| formula | symmetry | system | functional | remark | result |
|---|---|---|---|---|---|
| amorphous Ga-Zn oxide (Ga:Zn = 1:2) | - | O atom (neighbours Ga at 1.81 Å (which has 4 O), Ga at 1.82 Å (4 O), Zn at 2.01 Å (4 O); 3.4 Å from the defect) at an O vacancy holding one H (charge +1; as H on metal; the missing O was bonded to 1 Ga and 3 Zn; nearest metals Zn at 1.8 Å, Zn at 1.9 Å, Zn at 2.8 Å, Ga at 3.0 Å and Zn at 3.2 Å) | HSE06 ΔSCF on r2SCAN geometries | not checked against measurements; a learned potential made the glass; includes a lasting rearrangement of the glass; without the cell's charged background, about 0.2 eV higher per unit of positive charge | E_B(O 1s) − ⟨E_B(O 1s, defect-free film)⟩ 0.08 eV |
| Si2Cl6(ads) → 2 SiCl3(ads) on TaSi2(10-12) (Si-terminated) with a preadsorbed Ta coverage of 17.7 nm⁻² | - | surface cell area 1.53 nm² | rev-vdW-DF2 | this method missed its lab check on clean surfaces' barriers; the layer has a lower arrangement that the search missed; only an estimate, as no saddle converged; a reactant or product has no intact minimum; it binds differently on the clean surface | transition-state energy relative to that on the clean surface, both referenced to the gas phase -1.77 eV |
| diamond cubic silicon | - | Cu_i-Ge_Si pair, μ_tot(q = +1) = 0 μB, μ_tot(q = 0) = 1 μB | HISS | depends on the cell's size; such values missed their lab check | vertical photoluminescence energy for electron capture at charge +1 0.08 eV; vertical defect-to-conduction-band transition energy, initial charge 0 0.09 eV; photon energy of vertical emission on hole capture at charge 0, if radiative 1.33 eV; E_abs for hole photoemission to the valence band from q = +1 (vertical) 1.34 eV |
| amorphous HfF4 | - | ligand transfer F* + Si(CH3)3(NMe2) → NMe2* + SiF(CH3)3, which hands NMe2 to a top Hf atom (originally bonded to 6 F), 1.39 nm² cell | RPBE//r2SCAN+rVV10 | not checked against measurements; one site of one small amorphous model | energy of adsorption before the reaction step (negative if bound) -0.01 eV; energy change of reaction, separated reactants to products after desorption 0.04 eV; reaction energy to the adsorbed products, referenced to the separated reactants, excluding desorption 0.53 eV; energy of the desorbed gaseous product relative to its adsorbed state -0.49 eV |
| solid V(C10H21O)3O (C10H21O has SMILES CC(C)(C)C(C)([O-])C(C)(C)C) | - | ordered representation of a disordered molecular crystal, in space group C2/c, primitive cell containing 4 formula units | PBE0-D4//rev-vdW-DF2 | the same calculation in rev-vdW-DF2 missed its lab check on differences between like compounds | static energy of sublimation ΔE_sub, phonons and molecular vibrations excluded 124.0 kJ mol⁻¹; ΔH_sub(298 K) estimated as ΔE_static − 2RT 119.0 kJ mol⁻¹; DFT-D4 dispersion term in the electronic sublimation energy 157.2 kJ mol⁻¹ |
| Ga and Lu co-doped wurtzite AlN (4.17% and 4.17% of cation sites, respectively) | - | stress-free, single Al44Ga2Lu2N48 special quasirandom structure, lowest-barrier path found without constraints for polarization reversal in 48 formula units | DFT (LDA) | not checked against measurements | polarization reversal barrier 89.7 meV per formula unit |
| OH-terminated α-cristobalite SiO2(101), 4.9 single SiOH/nm² | - | reaction O-WF5* + AlMe3 → O-WMeF4* + AlMe2F (ligand swap with a co-reactant; following O-H* + WF6 → O-WF5* + HF; the grafted W is bonded to one O of the surface), 1.63 nm² surface cell | HSE06-D3(BJ)//r2SCAN+rVV10 | not checked against measurements | energy of adsorption before reaction, with negative values for bound states -1.08 eV; energy change on going from the separated reactants to the separated products -0.42 eV; reaction energy to the adsorbed product state, referenced to the separated reactants, before desorption -0.59 eV; energy needed to release the adsorbed product into the gas phase 0.17 eV |
| 2H-aluminum nitride | - | W_Al, charge -1, spin 2, about Cs symmetry, nucleus: N with 3 Al at 1.84 to 1.85 Å and 1 W at 2.03 Å, 2.03 Å from the atom with the most spin | r2SCAN on HSE06 geometries | sensitive to the k-mesh | ¹⁴N NQCC 0.67 MHz; Voronoi spin population of the atom 0.176 electrons |
| sapphire (aluminium oxide) | - | Ir_Al, charge state +2, total spin 1, approximate point group C1 | PBEsol on HSE06 geometries | - | total aluminum spin population 0.04 electrons; total iridium spin population 1.04 electrons; total oxygen spin population 0.91 electrons |
| borosilicate glass with an atomic ratio B:Si = 4:15 (modeled as Si30B8O72) | - | reaction Si-O + HCl → Si-Cl + H-O of one molecule with one Si-O bond, a single typical 1.62 Å bond between the attacked Si (bound to 4 O) and the leaving O (bound to 2 Si, bond angle 130°) | r2SCAN on r2SCAN+rVV10 geometries | not checked against measurements; the glass is a bond-switching model | relative energy ΔE of the reactant complex (free gas + empty glass = 0) 0.92 eV |
| wurtzite zinc(II) oxide | P6_3mc | Pd_Zn, ground-state configuration in each charge state | hybrid DFT (HSE06) | not checked against measurements | minimum principal component of the elastic dipole tensor for q = 0 (positive = expansive) 3.0 eV; intermediate eigenvalue of the elastic dipole tensor in charge state 0 (positive for lattice expansion) 3.7 eV; largest eigenvalue of the defect force-dipole tensor at charge 0 (positive when the defect expands the lattice) 7.9 eV |
| first intermediate in the aqueous cleavage of the Sn-O bond of Sn(CH3)2(OH)-OSn(OH)2CH3 (a cluster model of a tin-oxo resist) by HF | - | 3 further explicit waters, etchant at 1 mol/L, a path on which the metal first binds the new group; at this point: with the bond whole and a new group other than water on the metal | B3LYP-D4/C-PCM | - | Sn(central)–O(leaving) bond length 2.018 Å; length of the new Sn-F bond 2.103 Å; angle of the new bond relative to the bond to the leaving group 90 ° |
| monoclinic ZrO2 | P21/c | F on O's site next to Y on Zr's site, charge +1, spin 1/2, on the O site with 3 Zr at a mean 2.09 Å, about C1 symmetry, nucleus: Zr with 7 O at 2.07 to 2.19 Å, 2.16 Å from the atom with the most spin | r2SCAN on HSE06 geometries | - | ⁹¹Zr quadrupole coupling constant C_Q -18.4 MHz; Voronoi spin population of the atom -0.019 electrons |
| Ru(chd)(CO)3 adsorbed on Ru(10-15) precovered with 5.9 CO per nm² | - | 1.69 nm² cell, chd: 1,3-cyclohexadiene | optB88-vdW//rev-vdW-DF2 | the same calculation in rev-vdW-DF2 missed its lab check on clean surfaces; an adsorbed state may be short-lived; it may split as it lands; it binds differently on the clean surface | weakening of adsorption relative to the clean surface (positive if weaker) 0.51 eV |
| amorphous indium gallium zinc oxide with an atomic ratio of In:Ga:Zn = 5:1:3 | - | O atom (bonded to 2 In and 2 Zn; 3.32 Å from the defect) at an O vacancy with one H 2.4 Å away (charge -1; as H on metal; the missing O was bonded to 2 In, 1 Ga and 1 Zn; the metals nearest to the vacant site are In at 1.5 Å, In at 1.8 Å, Zn at 2.6 Å, Ga at 2.9 Å and Zn at 3.7 Å) | DFT (r2SCAN) | such values missed their lab check; a learned potential made the glass; it may ionize in a larger cell; metals trap two of the electrons, and in HSE06 such forms are almost never as stable as charge +1 | ¹⁷O C_Q -2.30 MHz; η (EFG) 0.70 |
| short-circuited Ir(111)/Hf0.5Zr0.5O2(111)/Ir(111) capacitor with the film in the ferroelectric Pca2_1 phase | - | 6 cation planes thick, ordered alloy, fcc Ir strained to fit the film, abrupt single-domain model, polarization counted from cubic fluorite, with 1/2 F added for each outermost cation at its top interface, polarized toward the top interface | RPBE on r2SCAN+rVV10 geometries | not checked against measurements; includes any change in the interface's reconstruction | energy change from the stoichiometric interface (relative to F2 at 0 K, uncorrected) -2.61 eV per F added |
| reaction Co(iPr-amd)2* → Co(iPr-amd)* + iPr-amd* on Co/Si-terminated CoSi(100) precovered with 1.9 N(CH3)2 per nm² | - | 1.56 nm² cell, iPr-amd: N,N'-diisopropylacetamidinate | r2SCAN+rVV10//rev-vdW-DF2 | the same calculation in rev-vdW-DF2 missed its lab check on clean surfaces' barriers; the energy of spin polarization is rev-vdW-DF2's; close to its periodic image, so may depend on the cell's size; the barrier may be far too high, as the path may not begin at the reactant's lowest pose; the surface itself rearranges; the layer rearranges into a higher form than its reference, and a lower one may exist; only an estimate, as no saddle converged; the slab's lower magnetic state isn't used; may be off by tenths of an eV, from the treatment of spin; may be bound too weakly, as this method favours another spin | forward activation barrier from the adsorbed reactant 2.49 eV |
| hexagonal germanium oxide | - | F_O-F_O pair, charge +1, spin 1/2, about C1 symmetry, nucleus: O with 3 Ge at 1.82 to 2.08 Å, 2.08 Å from the atom with the most spin | hybrid DFT (HSE06) | this charge is never the stable one | integrated p spin density inside the atomic PAW sphere 0.062 electrons |
| rhombohedral lanthanum aluminum oxide | R-3c | Pb_Al | hybrid DFT (HSE06) | this method missed its lab check | most positive stable charge 1 e; lowest stable charge state q -1 e |
| ZnTe (F-43m) with In on 6.25% of the Zn sites (1.1×10²¹ cm⁻³) | - | periodic array of neutral dopants, at the undoped r2SCAN+rVV10 lattice, no spin-orbit coupling | DFT (r2SCAN) | not checked against measurements; its carriers are neither clearly free nor bound | calculated average energy above E_v of the dopant-induced gap band in the majority-spin channel 1.75 eV; calculated E_bottom(in-gap impurity band, majority spin) − E_V 1.41 eV; calculated energy above E_v of the top of the majority-spin impurity band in the band gap 1.84 eV; occupancy of the majority-spin in-gap impurity band 95 %; fraction of the majority-spin in-gap impurity band localized on In 35 %; contribution of the atoms neighboring In to the majority-spin in-gap impurity band 47 % |
| baddeleyite-type hafnium dioxide | - | Zr_Hf-Lu_Hf pair, charge 0, spin 1/2, about C1 symmetry, nucleus: O with 3 Hf at 2.04 to 2.17 Å, 2.7 Å from the atom with the most spin | hybrid DFT (HSE06) | - | integrated p spin density inside the atomic PAW sphere 0.064 electrons |
| amorphous gallium zinc oxide with an atomic Ga:Zn ratio of 1:5 | - | Zn atom (bonded to 4 O at 1.93 to 2.01 Å), pristine structure from quench run 3 | DFT (r2SCAN) | such values missed their lab check; a learned potential made the glass | ⁶⁷Zn NQCC (C_Q) 15.5 MHz; η (EFG) 0.38 |
| 6-atom Bi cluster on clean beta-phase Si3N4(0001) | - | unreacted on the surface | rev-vdW-DF2 | the same calculation in r2SCAN+rVV10 missed its lab check; a larger cell may hold a lower, longer shape; the surface is metastable, as it has a lower form | energy of the heaped or upright form relative to the flat-lying form 1.54 eV |
| Cl-terminated Ge(111) (one Cl per top Ge) with 0.8 O per nm² adsorbed | - | reaction 1/2 O2(g) → O(surface), 1.25 nm² surface cell | RPBE//r2SCAN+rVV10 | r2SCAN+rVV10 missed its lab check on metals; a rebuilt layer, which a real surface needn't reach | ΔE_r averaged over coverage from 0 to this value -0.88 eV |